DFT results

When one impact of a neutral 6.8 eV Xe atom on adsorbate-free Pt(111) (projectile launched 45° from the normal, aimed to miss one top-layer platinum atom by 1.72 Å and another by 1.99 Å, 0 K substrate) is calculated with r2SCAN molecular dynamics (remark: one trajectory, not a mean), the kinetic energy of the retained atoms at the end of the 417 fs run is 0.75 eV, the rise in the system's potential energy when the run ends at 417 fs is 0.94 eV and the energy dissipated by the damping representing the surrounding solid by the end of the 417 fs run is 0.49 eV.
When one impact of a neutral 25 eV Ar atom on fluorinated (-111) surface of monoclinic HfO2 with 18.3 fluorine atoms per square nanometer (incident along the normal, aimed at a point 0.1 Å from the highest Hf atom, on a line that passes 0.54 Å from F 1.8 Å above the top and 0.10 Å from Hf at the top, slab at 0 K) is calculated with r2SCAN molecular dynamics (remark: one trajectory, not a mean), the kinetic energy of the retained atoms at the end of the 231 fs run is 8.21 eV, the rise in the system's potential energy when the run ends at 231 fs is 8.63 eV and the energy dissipated by the damping representing the surrounding solid by the end of the 231 fs run is 4.92 eV.
We ran r2SCAN molecular dynamics on one impact of a neutral 25 eV He atom on adsorbate-free W(100) (incident along the normal, on a line that passes 1.87 Å from W at the top and 1.94 Å from W at the top, slab at 0 K) (remark: one trajectory, not a mean) and found that its kinetic energy of the retained atoms at the end of the 97 fs run is 1.09 eV, its rise in the system's potential energy when the run ends at 97 fs is 1.00 eV and its energy dissipated by the damping representing the surrounding solid by the end of the 97 fs run is 0.02 eV.